Calculated properties

unsupported 5-cation-layer Hf0.5Zr0.5O2 (001) slab cleaved from the tetragonal P42/nmc phase, indices defined for lattice constants 3.6, 3.6, 5.2 Å, hafnium and zirconium occupying alternate planes, nothing adsorbed by r2SCAN+rVV10 (remark: not checked against measurements) → mean cation Bader charge in cation layer 1 (counted from the surface, mean of both faces) 2.59 e, mean cation Bader charge in cation layer 2 (counted from the surface, mean of both faces) 2.66 e, mean cation Bader charge in cation layer 3 (counted from the surface, mean of both faces) 2.67 e
slab model of the orthorhombic Pca21 HfO2 (001) surface (free-standing, 3 cation layers), c as polar axis, F⁻ bound to the positive polar surface and F on O sites of the negative one, areal density 1 per 26 Å² each by r2SCAN+rVV10 (remark: not checked against measurements) → mean cation Bader charge in cation layer 1 (counted from the polarization's positive face) 2.63 e, mean cation Bader charge in cation layer 2 (counted from the polarization's positive face) 2.66 e, mean cation Bader charge in cation layer 3 (counted from the polarization's positive face) 2.64 e
slab model of the orthorhombic Pca21 ZrO2 (111) surface (free-standing, 5 cation layers), P ∥ c, 1 HCl(ads) per face, 46 Å² cell by r2SCAN+rVV10 (remark: not checked against measurements; it may have no barrier to the lower form; only metastable) → mean cation Bader charge in cation layer 1 (counted from the polarization's positive face) 2.64 e, mean cation Bader charge in cation layer 2 (counted from the polarization's positive face) 2.68 e, mean cation Bader charge in cation layer 3 (counted from the polarization's positive face) 2.68 e, mean cation Bader charge in cation layer 4 (counted from the polarization's positive face) 2.68 e, mean cation Bader charge in cation layer 5 (counted from the polarization's positive face) 2.66 e